Calculated properties

a single Re adatom on bare WC(0001), ending in W, unreacted with the surface; PBEsol (remark: the same calculation in r2SCAN+rVV10 missed its lab check); binding energy relative to the free atom (positive = bound) 7.07 eV
single Pt adatom on clean TiC(100), prior to any reaction with the substrate; PBEsol (remark: the same calculation in r2SCAN+rVV10 missed its lab check; the program warned about an electronic state); binding energy relative to the free atom (positive = bound) 5.13 eV
isolated Rh adatom on clean m-ZrO2(-111), prior to any reaction with the substrate; rev-vdW-DF2 (remark: the same calculation in r2SCAN+rVV10 missed its lab check; rests on an intact structure that is metastable against reacting with the surface); binding energy relative to the free atom (positive = bound) 2.93 eV
single Bi adatom on bare rutile TiO2(110), prior to any reaction with the substrate; rev-vdW-DF2 (remark: the same calculation in r2SCAN+rVV10 missed its lab check; depends on the slab's thickness); binding energy relative to the free atom (positive = bound) 1.11 eV
a single Pd adatom on bare wurtzite ZnO(10-10), unreacted with the surface; r2SCAN+rVV10 (remark: this method missed its lab check); binding energy relative to the free atom (positive = bound) 2.22 eV
isolated Sn adatom on O-covered Mo(110) (0.5 ML O in threefold hollows, 2×1 structure), prior to any reaction with the substrate; RPBE (remark: the same calculation in r2SCAN+rVV10 missed its lab check); binding energy relative to the free atom (positive = bound) 2.81 eV
single Bi adatom on clean RuO2(110), prior to any reaction with the substrate; r2SCAN+rVV10 (remark: this method missed its lab check; the slab's magnetism may be an artefact); binding energy relative to the free atom (positive = bound) 2.45 eV
single Co adatom on bare hexagonal La2O3(0001), prior to any reaction with the substrate; rev-vdW-DF2 (remark: the same calculation in r2SCAN+rVV10 missed its lab check); binding energy relative to the free atom (positive = bound) 1.50 eV